Simulation summary

Crystal & Case & Functional & Remark & Result \\
\hline
monoclinic ZrO2 & H–Al defect pair (H_{i}–Al_{Zr}), charge -1, spin 1/2, about C1 symmetry, nucleus: Zr with 7 O at 2.08 to 2.25 Å, 3.31 Å from the atom with the most spin & DD-PBE0 on HSE06 geometries & this charge is never the stable one & Voronoi atomic spin population ρ 0.123 electrons \\
amorphous organosilicate dielectric (SiCOH) containing one -CH3 group per silicon atom (simulated as Si22C22O33H66) & reaction Si-O + H2S → Si-SH + H-O of one molecule with one Si-O bond, in the final state after cleaving one typical 1.63 Å bond of a 133° Si–O–Si bridge, attacked Si center with 3 O and 1 C ligands, leaving O linked to 2 Si & r2SCAN+rVV10 & the glass is a bond-switching model & internuclear distance r between the attacked silicon and the leaving oxygen 3.29 Å; distance of the molecule's sulfur atom from the attacked silicon atom 2.14 Å; S–H distance (S from the molecule, H the transferred atom) 2.39 Å; r(leaving O···transferred H) 0.97 Å \\
(111) facet of In2O3 in the bixbyite structure, hydroxylated to 3.4 bridging OH per nm² & Cl atom (in Cl3Hf; bonded to Hf, and to In of the surface) of reacted HfCl4 (split into Cl3Hf (on In and O) and Cl (on In)), areal coverage of 0.56 per square nanometer & HSE06 ΔSCF on r2SCAN+rVV10 geometries & its lab check passed, but had no case like this; other products may be lower & Cl 2p3/2 core ionization energy (relative to the vacuum level of the surface with no adsorbate, calibrated using one experimental peak) 202.69 eV \\
non-crystalline In-Zn oxide of metal composition In:Zn = 1:2 & Zn atom (bonded to 4 O; 3.48 Å from the defect) at an O vacancy holding one H (charge +1; as H on metal; the missing O was bonded to 4 Zn; nearest metals Zn at 1.9 Å, Zn at 1.9 Å, Zn at 2.4 Å, Zn at 3.1 Å and Zn at 3.2 Å) & HSE06 on r2SCAN geometries & such values missed their lab check; a learned potential made the glass & ⁶⁷Zn quadrupolar coupling constant C_Q -15.9 MHz \\
intermediate in the aqueous cleavage of the Si-Si bond of Si(OH)3-SiH2CH3 (a cluster model of carbon-doped silicon) by water & 3 further explicit waters, in pure water, associative path; at this point: adduct & B3LYP-D4/C-PCM & - & d(Si–Si) for the bond to the leaving group 2.343 Å \\
the aqueous cleavage of the Si-O bond of Si(C6H5)(OH)2-OSiH3 (a cluster model of a low-k film or a silane's monolayer) by OH⁻ & 3 further explicit waters, etchant at 1 mol/L, associative path & ωB97M-V/SMD//B3LYP-D4 & this method missed its lab check; the change with temperature is unreliable & ΔG‡(80 °C, largest rise from reactants or any earlier minimum) 43.1 kJ mol⁻¹; per-bond log10 TST rate (rate in s⁻¹) for 1 M etchant at T = 80 °C 6.5 \\
CH3C(CH2)OH/NiAl(100) (Al-terminated) & - & detailed balance with unit sticking on optB88-vdW//rev-vdW-DF2 & the same calculation in rev-vdW-DF2 missed its lab check on binding energies & log10 k_des (s⁻¹) at 200 °C -7.0; log10 k_des (s⁻¹) at 300 °C -2.6; log10 k_des (s⁻¹) at 400 °C 0.4 \\
α-quartz SiO2(0001) with a geminal silanol coverage of 9.7 nm⁻² after HF addition at 2.8 nm⁻² & one impact of a neutral 25 eV Ar atom, incident along the normal, on a line that passes 1.49 Å from H 2.4 Å above the top and 1.65 Å from O 1.6 Å above the top, slab at 0 K, depths below the host's highest atom, negative above it & r2SCAN molecular dynamics & one trajectory, not a mean & depth z of the projectile 38.4 fs into the simulation -1.25 Å; depth z of the projectile 39.9 fs into the simulation -1.16 Å; depth z of the projectile 81.2 fs into the simulation -0.40 Å; depth z of the projectile 158.7 fs into the simulation -0.62 Å; depth z of the projectile 250.9 fs into the simulation -1.77 Å; depth z of the projectile 304.8 fs into the simulation -2.63 Å \\